Calculated properties

a free-standing (100) film of 8 cation layers cut from tetragonal (P42/nmc) HfO2, indexed on a 3.6 × 3.6 × 5.2 Å cell, with 5 H2O taken up on each face per 37 Å² cell by LDA on r²SCAN+rVV10 geometries (remark: not checked against measurements) => energy of the uncleaved crystal above the bulk monoclinic phase (space group P21/c) 114.6 meV per cation
polar o-phase (Pca21) Hf0.5Zr0.5O2 (101) film with 8 layers of metal ions and vacuum on both sides, polar axis c, Hf and Zr in alternate planes, 1×2 cell, with 3 × (OH⁻ added on the positive face and H⁺ added on the negative face) per 74 Å² cell by LDA on r²SCAN+rVV10 geometries (remark: not checked against measurements) => energy of the uncleaved crystal above the bulk monoclinic phase (space group P21/c) 43.3 meV per cation
a free-standing (110) film of 6 cation layers cut from tetragonal (P42/nmc) ZrO2, indexed on a 3.6 × 3.6 × 5.2 Å cell, with 1 HF taken up on each face per 26 Å² cell by r²SCAN on r²SCAN+rVV10 geometries (remark: not checked against measurements) => energy of the uncleaved crystal above the bulk monoclinic phase (space group P21/c) 79.8 meV per cation